compound; space group; theory; remark; energy of mixing from TaCr2 and NbCr2 in the P63/mmc structure [meV/atom]
Cr₈NbTa₃; P3m1; optB88-vdW; doubtful: it includes the strain energy of another functional's geometry; -0.136